Calculated properties

r2SCAN ΔSCF run on amorphous gallium zinc oxide with an atomic Ga:Zn ratio of 1:2, O atom (of a hydroxyl; neighbours Ga at 1.88 Å (which has 4 O), Zn at 1.98 Å (4 O), Zn at 2.24 Å (5 O); H at 1.003 Å; 1.0 Å from the defect) at interstitial H (charge +1; as a hydroxyl; nearest metals Ga at 2.4 Å, Zn at 2.5 Å, Zn at 2.5 Å, Zn at 2.6 Å and Zn at 2.8 Å) (remark: a learned potential made the glass; includes a lasting rearrangement of the glass; without the cell's charged background, about 0.2 eV higher per unit of positive charge) finished: ΔE_B(O 1s) with respect to the pristine-film O average = 1.90 eV
HSE06 ΔSCF on r2SCAN geometries run on amorphous indium gallium zinc oxide with an atomic ratio of In:Ga:Zn = 1:1:2, O atom (neighbours Zn at 1.93 Å (which has 4 O), Zn at 2.01 Å (4 O), Zn at 2.03 Å (4 O), In at 2.11 Å (5 O)), defect-free, quenched sample 2 (remark: not checked against measurements; a learned potential made the glass) finished: ΔE_B(O 1s) with respect to the pristine-film O average = 0.26 eV
r2SCAN ΔSCF run on amorphous indium gallium zinc oxide with an atomic ratio of In:Ga:Zn = 1:3:6, O atom (neighbours Zn at 1.85 Å (which has 3 O), Zn at 1.97 Å (5 O), In at 2.08 Å (4 O); 2.81 Å from the defect) at an O vacancy holding one H (charge +1; as H on metal; the missing O was bonded to 1 In, 1 Ga and 2 Zn; nearest metals Ga at 1.9 Å, Zn at 2.0 Å, Zn at 2.4 Å, In at 2.8 Å and Zn at 3.6 Å) (remark: not checked against measurements; a learned potential made the glass; without the cell's charged background, about 0.2 eV higher per unit of positive charge) finished: ΔE_B(O 1s) with respect to the pristine-film O average = -0.41 eV
r2SCAN ΔSCF on r2SCAN+rVV10 geometries run on bare (0001) surface of α-Al2O3, O atom (bonded to C and Al, and to Al of the surface) of intact adsorbed AlMe2(OiPr), coverage 0.73 per nm² (remark: not checked against measurements; at best metastable, as a reacted form is lower) finished: O 1s binding energy shift relative to O bonded to C and Al in gas-phase AlMe2(OiPr) = 0.62 eV, initial-state part of the O 1s shift (relative to O bonded to C and Al in gaseous AlMe2(OiPr)) = 1.53 eV, final-state (screening) part of the O 1s shift (relative to O bonded to C and Al in gaseous AlMe2(OiPr)) = -0.91 eV